Within DD-PBE0 on HSE06 geometries, C on O's site next to F on O's site in HfZrO4 (Pc) (polar orthorhombic phase, Hf and Zr in alternate (001) planes, charge -2, spin 1/2, on the O site with 1 Hf and 2 Zr at a mean 2.11 Å and the O site with 2 Hf and 2 Zr at a mean 2.19 Å, about C1 symmetry, nucleus: Zr with 7 O at 2.08 to 2.22 Å, 3.31 Å from the atom with the most spin) (remark: hardly checked against measurements for such a metal; much of the isotropic part may be the PAW potential's error; the isotropic part is numerically unsure by about 3 MHz; the orbital term is left out, and may be large; the isotropic part lacks core polarization) is found to have a ⁹¹Zr Fermi contact term A_iso of 25.9 MHz.
A Hf-on-Zr substitution complexed with a native O interstitial in monoclinic zirconia (charge -1, spin 1/2, about C1 symmetry, nucleus: Zr with 8 O at 2.06 to 2.37 Å, 2.35 Å from the atom with the most spin) was studied in r2SCAN on HSE06 geometries (remark: this charge is never the stable one; the isotropic part is numerically unsure by about 3 MHz; the isotropic part lacks core polarization; in a test radical the isotropic part was over 25% off the all-electron value), where its ⁹¹Zr Fermi contact term A_iso equals 4.63 MHz.